Calculated properties

Task: estimate the DFT-r2SCAN result for GaFe6La12 (Im-3, cubic).
Answer: mean Bader charge (La) 0.78 e, mean Bader charge (Fe) -1.20 e and mean Bader charge (Ga) -1.82 e

Task: estimate the DFT-r2SCAN result for Ga2CuRh2MnTi2 (P-4m2, tetragonal).
Answer: formation energy -0.59 eV per atom